Simulation summary

When CrNbF<sub>6</sub> in I4/mmm, No. 139 (+4.5% equibiaxial strain in (001), other strain components zero) is calculated with r2SCAN, the magnetic moment per atom is 0.38 μ_B/atom.
We ran MACE-MPA-0 (machine-learned potential) on Sr<sub>2</sub>Ge<sub>2</sub>As<sub>3</sub>Cl<sub>3</sub> in Cm, No. 8 (remark: doubtful: it relaxed to a cell whose proportions differ from the given one's by over 8%) and found that its mean atomic volume is 29.8 Å³/atom.